In experiments on bulk GaP (F-43m), the smallest direct gap is 2.89 eV. The (001) face of GaP (space group No. 136) (film thickness 3.8 Å) was studied in HSE06, where its theoretical direct gap E_g,dir equals 3.074 eV.
Within rev-vdW-DF2, PdNi3GeSi3 (space group No. 146) is found to have a density of states N(E) averaged over approximately E_F ± 0.4 eV of 0.402 states/eV per atom.
The (100) face of VPt4Pd2 (space group No. 12) (film thickness 8.6 Å) was studied in rMS-RPBEl (remark: doubtful: it includes the strain energy of another functional's geometry), where its surface formation energy equals 2.1 J m-2.
Within PBEsol, copper replacing manganese in AlB2-type MnB2 (1-in-8 replacement) is found to have a ΔE_sub of 2.7 eV.
A neutral Al-on-Cr antisite in CrPt2Al (space group P4/mmm) (32-atom cell, from the pure elements) was studied in MS1 (remark: doubtful: it includes the strain energy of another functional's geometry), where its defect formation enthalpy ΔH_f equals -1.5 eV.
Within r²SCAN, manganese replacing iron in FeIr5 (space group No. 123) (1-in-8 replacement) is found to have a ΔE_sub of -0.7 eV.
Within r²SCAN, ruthenium replacing tantalum (site 1 of 2) in 6R-TaSe2 (space group No. 160) (1-in-8 replacement) (remark: doubtful: it includes the strain energy of another functional's geometry) is found to have a ΔE_sub of 0.8 eV.
Within r²SCAN, a (100) slab of Ni2InSn2 (~9 Å slab cut parallel to the {100} planes of the tetragonal parent structure) is found to have a WF of 4.5 eV.
Within HSEsol, iron replacing cobalt in hexagonal Co3N (1-in-18 replacement) is found to have a total spin magnetic moment of the cell of 27 Bohr magnetons and a maximum spin magnetic moment on a single atom of 3.023 Bohr magnetons.
NpO (space group No. 225) was studied in HSE06, where its net magnetic moment μ equals 1.7 μB/atom.
Within r²SCAN, the (001) face of TiPd8 (space group No. 139) (film thickness 5.8 Å) is found to have a mean nearest-neighbor separation of 2.656 Å, a separation of the film's two opposite outermost atomic planes of 3.961 Å and a separation of the closest pair of atoms of 2.605 Å.
Within PBEsol, TaW3 (space group No. 123) is found to have a density of states N(E) averaged over approximately E_F ± 0.4 eV of 0.400 states/eV per atom.
Within HSE06, BaCu2Sb2Se6 (space group P-1) is found to have a theoretical energy band gap of 1.3 eV.
The (001) surface of Ti2Fe3Pt4 (space group C2/m) (7.7 Å film) was studied in PBEsol, where its surface formation energy equals 2.6 J m-2.
Within r²SCAN, a (10-10) slab of NiGe (roughly 10 Å in thickness, outermost Ni sites occupied by Ru) is found to have a WF of 4.4 eV.
The (11-20) face of CsNaPH (space group No. 156) (film thickness 5.1 Å) was studied in rMS-RPBEl, where its CBM depth below vacuum equals 1.1 eV.